gas-phase reaction InCl3(thf) → InCl3 + THF, thf: tetrahydrofuran; PBE0-D3(BJ); In-O bond distance to the departing ligand in the reactant complex 2.225 Å; Wiberg-Mayer bond order to the leaving group (total) 0.31; relaxed force constant of the breaking bond 96 N/m; total Bader charge of the departing ligand in the reactant complex 0.09 e; vertical bond dissociation energy, electronic energy only 127 kJ/mol
(Ga, P) co-doped anatase TiO2 (1 Ga_Ti + 1 P_Ti in 8 f.u.), stress-free P1 structure, lowest-energy arrangement identified, parent anatase axes, a ≤ b; DFT-LDA (remark: not checked against measurements; includes local shifts around the defects); average a-axis polar displacement of titanium atoms 0.000 Å; mean polar displacement Δ_Ti along b 0.005 Å; avg. Ti polar shift ∥ c 0.004 Å; ionic polarisation (point-charge model, formal valences) 13.3 μC/cm2
the reaction Rh(EtCp)(chd)* + O* → Rh(cyclo[CH2CHCHCHCHCH])(EtCp)* + OH* on Rh(111), chd: 1,3-cyclohexadiene; rev-vdW-DF2; r(C···H) of the scissile bond in the transition structure 1.41 Å; H–O distance in the transition state, forming bond 1.18 Å; modulus of the imaginary harmonic frequency of the transition structure on a rigid slab 1134 1/cm; net atomic Bader charges summed over the adsorbate in the transition state -0.53 e; E_ZPE(TS) − E_ZPE(IS) -0.21 eV
amorphous multicomponent oxide with In, Ga and Zn cations in a mole ratio of 3:1:2, O atom (bonded to 2 In and 1 Ga; 3.07 Å from the defect) at an O vacancy holding one H (charge +1; as H on metal; the missing O was bonded to 1 In, 1 Ga and 2 Zn; nearest metals Ga at 1.7 Å, In at 2.2 Å, Zn at 2.9 Å, Zn at 3.0 Å and Zn at 3.0 Å); LAK on r²SCAN geometries (remark: such values missed their lab check; a learned potential made the glass; includes a lasting rearrangement of the glass); ¹⁷O QCC (C_Q) 4.06 MHz
F-43m SiGe containing 7.3×10²⁰ cm⁻³ of Al_Si defects (3.12% of Si sites), ordered alloy, neutral dopants in a periodic supercell, undoped r2SCAN lattice parameters, without SOC; r²SCAN (remark: not checked against measurements); position of the L conduction-band minimum relative to Ec before doping 0.421 eV; doping shift ΔEL − ΔEc of the CB valley at L relative to the band edge 0.020 eV
H_i in a-Ga-Zn-O (Ga:Zn = 1:1), 162-atom supercell, sample 2, EF at the CBM, referenced to ½H2; HISS (remark: a learned potential made the glass; the activation energy is too high, to judge by measurements); E_f + Em (lowest formation energy, long-range migration barrier), q = +1 1.27 eV
gaseous SnOI, name: iodooxotin; ωB97M-V//ωB97X-D3(BJ); positive-ion energy change on relaxing from the neutral's geometry (ion undergoes rearrangement) -2.05 eV; anion relaxation energy (E_relaxed − E_neutral geometry) -0.53 eV
BN adsorbed on Ni-terminated δ-Ni2Si(100) (axes b < a < c); RPBE//rev-vdW-DF2 (remark: the same calculation in rev-vdW-DF2 missed its lab check); ΔEf (vs. BH3(g), NH3(g), H2(g)) -0.08 eV